DFT results

Q: What does rVV10 give for rhombohedral NbS2 (R3m, #160)?
A: The density of states within about 0.2 eV of the Fermi energy is 0.705 states/eV per atom.

Task: estimate the r2SCAN+D3(BJ)-ATM result for the tetragonal MgHf4N5 (110) surface (I4/m, #87) (film thickness 10.0 Å).
Answer: density of states within about 0.2 eV of the Fermi energy 0.355 states/eV per atom

Q: What does LDA give for cubic MgFeIr2 (Fm-3m, #225)?
A: The density of states within about 0.2 eV of the Fermi energy is 0.537 states/eV per atom, the avg. Fermi velocity v_F is 3.941 10⁵ m/s, the spin polarisation in the vicinity of the Fermi level is 63.35 % and the maximum atom-resolved spin moment is 3.109 μB.

Q: What does HSE06 give for a thin (010)-oriented layer of ZrRuIn (~12 Å thick ({001} of the parent tetragonal lattice), outermost In replaced by Zn)?
A: The density of states within about 0.2 eV of the Fermi energy is 0.567 states/eV per atom.

Task: estimate the LDA result for the fcc Co (111) surface (film thickness 14.0 Å).
Answer: density of states within about 0.2 eV of the Fermi energy 1.156 states/eV per atom, spin polarisation in the vicinity of the Fermi level -65.61 % and maximum atom-resolved spin moment 1.679 μB

Q: What does HSE06 give for the tetragonal Sc2AgGa (110) surface (P4/mmm, #123) (film thickness 11.7 Å)?
A: The density of states within about 0.2 eV of the Fermi energy is 0.573 states/eV per atom.

Q: What does WC give for the (101) surface of Pd4AuCu (P4/mmm) (10.7 Å film)?
A: The density of states within about 0.2 eV of the Fermi energy is 1.353 states/eV per atom.

Q: What does WC give for orthorhombic LaAuGaAl2 (Imm2, #44)?
A: The density of states within about 0.2 eV of the Fermi energy is 0.266 states/eV per atom.

Task: estimate the r²SCAN result for the monoclinic V5Pd (110) surface (C2/m, #12) (film thickness 11.4 Å).
Answer: density of states within about 0.2 eV of the Fermi energy 0.929 states/eV per atom

Q: What does r²SCAN give for BaRu2O6 (P-31m)?
A: The density of states within about 0.2 eV of the Fermi energy is 0.590 states/eV per atom.

Task: estimate the HSE12+SOC result for the tetragonal Ti4FeRh (110) surface (P4/mmm, #123) (film thickness 4.2 Å) (remark: doubtful).
Answer: density of states within about 0.2 eV of the Fermi energy 0.479 states/eV per atom

Task: estimate the r2SCAN+SOC result for tetragonal Nb3Pd2 (I4/mmm, #139).
Answer: density of states within about 0.2 eV of the Fermi energy 0.764 states/eV per atom

Q: What does r²SCAN give for the (001) surface of TiNiP (Pnma) (6.9 Å film) (remark: doubtful: the cells may be in different spin or electronic states, so their differences needn't come from the stated change)?
A: The density of states within about 0.2 eV of the Fermi energy is 0.550 states/eV per atom.

Task: estimate the vdW-DF2 result for tetragonal V5MoFe4 (P4/mmm, #123).
Answer: density of states within about 0.2 eV of the Fermi energy 1.177 states/eV per atom, spin polarisation in the vicinity of the Fermi level 53.68 % and maximum atom-resolved spin moment 1.186 μB

Q: What does r2SCAN+SOC give for the monoclinic Ca2Pd2Bi (010) surface (C2/c, #15) (film thickness 11.3 Å)?
A: The density of states within about 0.2 eV of the Fermi energy is 0.404 states/eV per atom.

Q: What does HSE12s give for a sheet of InGe6Te8 (R-3) (2 layers)?
A: The density of states within about 0.2 eV of the Fermi energy is 0.467 states/eV per atom.